DFT results

## bare copper(111), reaction CH3S* → CH3* + S* at a full inhibitor layer of methanethiol (bound by MeSH → CH3S* + ½ H2; 6.1 per nm²), supercell area of 1.48 nm²
RPBE//r2SCAN+rVV10 results
remark: r2SCAN+rVV10 missed its lab check on layers' densities and losses; other bonds change too; the products may lie far above their lowest places
energy change of reaction, with the products still adsorbed: 0.93 eV

## noncentrosymmetric orthorhombic Pca2₁ polymorph of Hf₀.₅Zr₀.₅O₂, (011) film, +2% biaxial strain, one Hf₁₆Zr₁₆O₆₄ SQS
r2SCAN+rVV10 results
remark: not checked against measurements
mean strain-clamped static permittivity, electronic plus ionic: 25.2
ε_zz^S (static, z along the film normal): 25.9
mean electronic dielectric constant: 4.88
long-axis (a) static dielectric constant, strain-clamped: 21.5
ε_b at fixed strain (static): 26.9
ε_cc(0) at fixed strain, c being the polar axis: 27.1